ScMg3 in Pm-3m was studied in r²SCAN, where its cell volume per atom equals 22.9 Å³ per atom. Within r²SCAN, W2O5 in P2/m is found to have an enthalpy of formation of -2.23 eV atom⁻¹. As measured, W2O5 (phase not stated) has a formation enthalpy of -337.9 kcal/mol, or -2.093 eV/atom (298 K).